Calculated properties

SnInAu2 (space group Pmmn, #59), geometry optimized from Pmmn by optB88-vdW -> density of states within about 0.2 eV of the Fermi level 0.323 states/eV per atom
Zr6AgSn (space group Pm-3) by DFT-HSE06 -> density of states within about 0.2 eV of the Fermi level 0.404 states/eV per atom
manganese aluminum (MnAl) (space group Pm-3m, #221), uniaxial [111] strain of +1.5% by WC -> density of states within about 0.2 eV of the Fermi level 1.031 states/eV per atom, mean Fermi velocity 2.627 10⁵ m/s, spin polarisation near the Fermi level -81.64 %, largest spin moment on one atom 1.831 μB, energy relative to the unstrained cell 2.241 meV/atom, uniaxial stress, positive in tension 3.827 GPa [measured: unstrained MnAl (τ, P4/mmm): ordered moment 1.94 μB (for Mn)]
Sb3Te4 (space group R-3m), at 1.5 GPa by mBEEF -> density of states within about 0.2 eV of the Fermi level 0.484 states/eV per atom
CsCl-type RhIn (space group Pm-3m), +1% uniaxial strain along [111] by PBEsol+SOC -> density of states within about 0.2 eV of the Fermi level 0.628 states/eV per atom, mean Fermi velocity 3.745 10⁵ m/s
IrBa6O (space group P-31m, #162) by DFT (LDA) -> density of states within about 0.2 eV of the Fermi level 0.942 states/eV per atom
Ag3Ta5 (space group C2/m, #12), -0.8% (010) biaxial strain by DFT-PBEsol -> density of states within about 0.2 eV of the Fermi level 0.843 states/eV per atom, energy relative to the unstrained cell 2.400 meV/atom, mean in-plane stress, positive in tension -2.607 GPa
Al5CuRh4 (space group P4/mmm, #123), (001) biaxial strain, ε_∥ = +2.4%, ε_⊥ = 0 by LAK (remark: doubtful) -> density of states within about 0.2 eV of the Fermi level 0.274 states/eV per atom
Al2Ti (space group Cmmm, #65) by v2-sregTM -> density of states within about 0.2 eV of the Fermi level 0.432 states/eV per atom
In2B3NSb4 (space group R3m, #160) by WC -> density of states within about 0.2 eV of the Fermi level 0.275 states/eV per atom
AgPd2RhMg4 (space group R-3m, #166) by DFT-PBEsol -> density of states within about 0.2 eV of the Fermi level 0.420 states/eV per atom, elastic constant C11 167.0 GPa, elastic constant C12 80.85 GPa, elastic constant C13 56.19 GPa, elastic constant C33 188.4 GPa, elastic constant C44 15.25 GPa
WBaPO6 (space group P312, #149) by DFT-PBEsol -> density of states within about 0.2 eV of the Fermi level 0.317 states/eV per atom, shear modulus (Hill average) 46.64 GPa, Young's modulus (Hill average) 123.3 GPa, elastic constant C11 263.0 GPa, elastic constant C12 140.0 GPa, elastic constant C13 54.08 GPa
Fe3CoAl4 (space group P4/mmm), at 4 GPa by WC -> density of states within about 0.2 eV of the Fermi level 0.860 states/eV per atom, spin polarisation near the Fermi level -65.57 %, largest spin moment on one atom 0.722 μB
Pd7Ge (space group Fm-3m, #225), (001) biaxial strain, ε_∥ = +2.4%, ε_⊥ = 0 by optB88-vdW -> density of states within about 0.2 eV of the Fermi level 1.375 states/eV per atom
AgPd8 (space group I4/mmm, #139), +1.2% (001) biaxial strain by DFT-r2SCAN -> density of states within about 0.2 eV of the Fermi level 1.685 states/eV per atom, energy relative to the unstrained cell 1.794 meV/atom, mean in-plane stress, positive in tension 1.310 GPa
InRh2Pu2 (space group P4/mbm, #127), +2.4% axial strain along [100] at fixed cross-section by DFT-PBEsol -> density of states within about 0.2 eV of the Fermi level 2.785 states/eV per atom, spin polarisation near the Fermi level 83.22 %, largest spin moment on one atom 4.599 μB, energy relative to the unstrained cell 5.306 meV/atom, uniaxial stress, positive in tension 3.339 GPa